* lead diselenide (Pnnm): QSGW E_onset (α = 10 μm⁻¹) 1.585 eV, optical reflectance for 589 nm light 28.86 %, n at 589 nm 3.033, optical extinction coefficient at a wavelength of 589 nm 0.889, n at 193 nm 1.628, optical extinction coefficient at a wavelength of 193 nm 2.080